First-principles data

Ta3V8Au [#156], neutral Ta vacancy (next to 1 Au, 3 Ta and 12 V), 36-atom cell, from the pure elements
functional: r²SCAN
E_f: 5.28 eV

YLuTa2O8 [#82]
functional: PBEsol
formation energy per atom: -3.32 eV/atom

In3GaS4Te2 [#8]
functional: HSEsol
DOS within ~0.4 eV of EF: 0.025 states/eV per atom

LaAsS [#62]
functional: PET-OMat-S (machine-learned potential)
average volume per atom: 24.0 Å³/atom